ωB97M-V/SMD//B3LYP-D4 with no outer waters run on monoanion [VF3(OH)(H2O)2]⁻ in water solution, distorted-octahedral geometry, triplet state finished: q_IAO(V) = 1.49 e, mean partial charge per fluorine ligand in the intrinsic atomic orbital basis = -0.71 e, IAO charge per coordinated H2O (avg.) = 0.11 e, IAO charge on the hydroxide ligand = -0.59 e, intrinsic atomic orbital (IAO) charge of the most positive hydrogen = 0.428 e, net spin population (α − β) on V = 1.92